Computed values

With r2SCAN+rVV10, we obtain for pyrite-type rhodium ditelluride(2 0 1) a surface energy of 0.79 J/m2.

Calculations on the (320) surface of GaAlN2 (Pna21) with r2SCAN yield a surface energy of 2.23 J/m2.

Calculations on SiTeS(1 0 $\bar{1}$) (Cc) with r2SCAN+rVV10 yield a surface energy of 0.53 J/m2.

Calculations on OsScLaBaSiO$_3$(0 0 1) (P4/nmm) with r2SCAN yield a surface energy of 0.60 J/m2.